Formula	Symmetry	Case	Functional	Quadrupole coupling eQVzz/h of ¹¹⁵In [MHz]	Net spin on the atom (in its Voronoi cell) [electrons]
bixbyite diindium trioxide	Ia-3	N-on-O substitution paired with a Zn-on-In substitution (N_O–Zn_In), charge +2, spin 1, on the In site with 6 O at a mean 2.19 Å, about C1 symmetry, nucleus: In with 5 O at 2.10 to 2.17 Å, 3.35 Å from the atom with the most spin	DD-PBE0 on HSE06 geometries	224	0.008